{"formula": "a-InGaZnO₄", "case": "O atom (bonded to 3 In and 1 Zn; 2.75 Å from the defect) at interstitial H (charge -1; as H on metal; nearest metals Zn at 1.8 Å, Ga at 1.8 Å, In at 2.1 Å, In at 2.7 Å and Zn at 3.1 Å)", "xc": "HSE06 on r²SCAN geometries", "remark": "such values missed their lab check; a learned potential made the glass; usually not the lowest form at this charge; the sign means little, as η is near 1", "electric quadrupole coupling constant C_Q of the O-17 nucleus [MHz]": 1.83}